- CaGa2SiP2N2 (space group Fmm2): DFT-r2SCAN (remark: doubtful: the cell and its end members may not have kept one structure) energy of mixing from CaGa2SiN4 and CaGa2SiP4 in the I-42m structure 136.9 meV/atom